Computed values

| crystal | symmetry | case | theory | remark | energy relative to the ordered P4̄3m structure [meV atom⁻¹] |
|---|---|---|---|---|---|
| ScB₃N₄ | Amm2 | Imm2 ordering | DFT (PBEsol) | doubtful: a label or description may not fit the structure that was computed | -188.9 |